First-principles data

At the DFT-PBEsol level, PdCuNa4F8 [P-1, triclinic] ((100) biaxial strain, ε_∥ = +1.6%, ε_⊥ = 0) shows a largest local spin magnetic moment μ_spin of 0.695 μ_B, a strain-induced change in total energy of 1.982 meV/atom and an average in-plane stress (tensile positive) of 1.501 GPa.
According to DFT-PBEsol, rokühnite (H4FeO2Cl2) ((010) biaxial strain, ε_∥ = +1.5%, ε_⊥ = 0) has a largest local spin magnetic moment μ_spin of 3.284 μ_B, a strain-induced change in total energy of 1.002 meV/atom and an average in-plane stress (tensile positive) of 0.863 GPa.